DFT results

Crystal, System, Functional, As-Be bond length (2 nearest Be atoms) [Å], As–Be stretching force constant for the 2 nearest Be neighbors [eV/Å²], As–Be distance (3rd nearest Be atom) [Å], As–Be stretching force constant for the 3rd nearest Be atom [eV/Å²], As–Be distance (4th nearest Be atom) [Å], Bond-stretching force constant k between As and its 4th closest Be atom [eV/Å²]
wurtzite BeO, "As_O defect, electrically neutral, paramagnetic with 1 unpaired e⁻", r²SCAN, 1.99, 11.4, 2.00, 12.6, 2.08, 8.0